Task: estimate the GGA-PBE result for BaMgP2S6 in #4.
Answer: net magnetic moment 0.0 μB per atom

Q: What does r2SCAN+rVV10 give for BeNiTi4 in #65?
A: The volume is 14 Å³ per atom.

Q: What does r²SCAN give for LiCoPdF6 in R3?
A: The largest atomic moment is 2.98 μB, the magnetisation is 0.21 T and the lead of parallel spins over the best other order is -12 meV per magnetic atom.

Q: What does r2SCAN+U give for Cs2MnF4 in I4/mmm?
A: The density is 4.76 g/cm³ and the energy above competing phases is -14 meV/atom.

Task: estimate the r2SCAN+rVV10 result for Cd3ZnSe4 in I-42m.
Answer: volume 27 Å³ per atom

Q: What does PBEsol, harmonic give for Cs2F6HgPb in #225?
A: The lowest optical phonon at Γ (negative if imaginary) by PBEsol is -49 cm⁻¹, the highest phonon at Γ without the LO shift by PBEsol is 420 cm⁻¹, the lowest phonon among the waves that double the cell (negative if imaginary) by PBEsol is -43 cm⁻¹, the most imaginary phonon (negative, or 0 if there is none) by PBEsol is -49 cm⁻¹, the top of the phonon spectrum by PBEsol is 420 cm⁻¹ and the frequency of the octahedra's tilt (negative if imaginary) by PBEsol is -49 cm⁻¹.

Task: estimate the PBEsol+DMFT at 600 K result for MgMn2Cl6 in C2/m (double counting: following, kelvin: 600).
Answer: mean lasting moment of the Mn atoms by DMFT 4.9 μB

Task: estimate the r²SCAN result for B2CaLi2O5 in #11.
Answer: net magnetic moment 0.0 μB per atom

Q: What does r2SCAN+rVV10 give for NaMn2CrO6 in Cm (remark: the magnetic order is undecided)?
A: The net magnetic moment is 0.3 μB per atom.

Q: What does r2SCAN+rVV10 give for AsLiMn in #62?
A: The density is 4.48 g/cm³, the energy above competing phases is 26 meV/atom and the cohesive energy is 3.39 eV/atom.
In the lab, AsLiMn (LiMnP type, P4/nmm) shows a density of 4.02 g/cm³ (measured density).

Task: estimate the GGA-PBEsol result for Rh2Sb2Sr in #129.
Answer: net magnetic moment 0.0 μB per atom

Task: estimate the r²SCAN result for B5La2Os3 in #5.
Answer: density 10.25 g/cm³, energy above competing phases 0 meV/atom, cohesive energy 6.86 eV/atom and states at Fermi level 0.40 per eV per atom

Q: What does r2SCAN+rVV10 give for N2PmSm in #166?
A: The volume is 16 Å³ per atom.

Task: estimate the r2SCAN+U result for FeOF (iron oxyfluoride) in #74.
Answer: net magnetic moment 0.0 μB per atom

Task: estimate the r2SCAN+U fit to orders result for MnO2 in I4/m (transition: Néel).
Answer: mean-field Néel temperature by the fit to orders 158 K, Curie-Weiss temperature by the fit to orders -12 K, magnon bandwidth by the fit to orders 34 meV and magnon speed by the fit to orders 5.2 km/s
In the lab, MnO2 (phase not stated) shows a Curie-Weiss temperature of -480 K.

Q: What does HSE give for AsGaSi2 in #122?
A: The theoretical least direct gap is 1.20 eV.